Simulation summary

BiSbTe3 in P2/m, Sn substituting for Sb, ordered alloy, at the chemical-potential limit that minimizes the defect formation energy, μ_Sn = -0.58 eV and μ_Sb = -0.33 eV referenced to the elements
functional: r2SCAN+rVV10 with HSE06 band edges + a hydrogenic model with r2SCAN's band mass
remark: an unsure finite-size correction; not checked against measurements
formation energy at the VBM for charge state 0: 0.22 eV

reaction Si(OH)3-OHf(OH)3 + H3PO4 (aqueous Si–O cleavage, Hf silicate cluster model), 3 additional explicit water molecules, 1 M etchant, associative mechanism
functional: LC-ωPBE-D3(BJ)/SMD//B3LYP-D4
remark: this method missed its lab check; includes the metal's uptake of water; the metal may hold too few waters; forms with a further bridge, which can be much lower, were left out
Gibbs free energy of association of the separated reactants into the reactant complex at 25 °C: -72.9 kJ/mol
G_rel of the Si–O bond-forming, H-transfer transition state TS1 (25 °C, zero at separated reactants): -17.3 kJ/mol
free energy of intermediate 1 (adduct) at 25 °C with respect to the separated reactants: -20.1 kJ/mol
Gibbs energy ΔG of transition state 2 (transfer of hydrogen) relative to the infinitely separated reactants at 25 °C: -5.4 kJ/mol
Gibbs free energy of the second intermediate (adduct) relative to the separated reactants at 25 °C: -6.8 kJ/mol
Int3 adduct free energy vs. free reactants (25 °C): -15.0 kJ/mol

moly disilicide (MoSi2) in I4/mmm, brittle cleavage along a (001) sheet of Ni solutes occupying Mo lattice sites, C11b structure, Ni sheet of 2.44 nm⁻² or 1 per 4 primitive surface cells, uncharged cell, fracture plane between atomic layers spaced 1.33 Å, Si outermost on each face
functional: r²SCAN
remark: not checked against measurements
change in rigid work of separation per Ni atom relative to the pure crystal: -1.65 eV
maximum traction under rigid separation: 32.0 GPa
relative change in cohesive strength (peak traction) vs. the pure crystal: -9.4 %

the transition state of the gas-phase oxidative addition MoHCp(CO)2 + H2O → MoH2Cp(OH)(CO)2, singlet path
functional: ωB97X-D3(BJ)
modulus of the imaginary frequency ω‡: 1240 cm-1
net charge of the first reactant fragment from Hirshfeld population analysis: 0.18 e